Computed values

Compound, Space group, Method, Mean atomic volume [A^3/atom]
BaEuSiO4, No. 62, r2SCAN, 14.7
chalcopyrite ZnSiAs2, No. 122, r2SCAN, 21.5
LiCu2VSe4, No. 111, r2SCAN, 23.8
Li2CaY4Cu3, P4/mmm, r2SCAN, 23.7